Calculated properties

At the SevenNet-l3i5+D3(BJ) (machine-learned potential) level, MgHgI4 (space group P-4m2) shows an energy of formation of -0.91 eV per atom. According to MACE-MPA-0 (machine-learned potential), HfZr₂C₃ (space group P3̄m1, no. 164) has an energy of formation of -0.93 eV per atom. According to DFT-r2SCAN, Pb₃Hf₂SnO₉ (space group P4/mmm, no. 123) has an energy of formation of -2.42 eV per atom. Experimentally, Mn3O4 (I41/amd) has a formation enthalpy of -1382 kJ/mol. According to DFT-PBEsol, Mn3O4 (space group Fd-3m) has an energy of formation of -1.56 eV per atom.